Simulation summary

- InZnAg₂ (P4/mmm): r2SCAN width of the hyperbolic region 0.00 eV, interband ε_2 averaged over 800–2500 nm 43
- RuRh6Pt (P4/mmm): r2SCAN width of the hyperbolic region 0.00 eV, interband ε_2 averaged over 800–2500 nm 89
- Cu₄RbS₃ (P4/mmm): r2SCAN width of the hyperbolic region 0.00 eV, interband ε_2 averaged over 800–2500 nm 2.5
- NiTi₃O (Cmcm): r2SCAN width of the hyperbolic region 0.00 eV, interband ε_2 averaged over 800–2500 nm 36
- AlNi₂ScY (Imm2): r2SCAN width of the hyperbolic region 0.00 eV, interband ε_2 averaged over 800–2500 nm 34
- Ni₅ScSi₂ (Immm): r2SCAN width of the hyperbolic region 0.00 eV, interband ε_2 averaged over 800–2500 nm 48
- InSr₃O (C2/m): r2SCAN+rVV10 width of the hyperbolic region 0.00 eV, interband ε_2 averaged over 800–2500 nm 23
- CaNiAl4 (Cmcm): r2SCAN width of the hyperbolic region 0.00 eV, interband ε_2 averaged over 800–2500 nm 39
- AuBi2Te (R-3m): r2SCAN+rVV10 width of the hyperbolic region 0.00 eV, interband ε_2 averaged over 800–2500 nm 39
- Zn₄Cu₄Sr₃ (C2/m): r2SCAN width of the hyperbolic region 0.00 eV, interband ε_2 averaged over 800–2500 nm 36
- Zn₄PtPdLa₂ (Amm2): r2SCAN width of the hyperbolic region 0.00 eV, interband ε_2 averaged over 800–2500 nm 33
- SnY₅Te₅ (C2/m): r2SCAN+rVV10 width of the hyperbolic region 0.00 eV, interband ε_2 averaged over 800–2500 nm 3.5